Computed values

Compound	System	Theory	Remark	ion-clamped dielectric constant perpendicular to c	Extraordinary component of the high-frequency dielectric tensor, E ∥ c
wurtzite AlN with Gd on 33.3% of the cation sites	(0001) film at +1% biaxial strain, one quasi-random Al32Gd16N48 cell	r2SCAN+rVV10	this method missed its lab check	5.44	5.48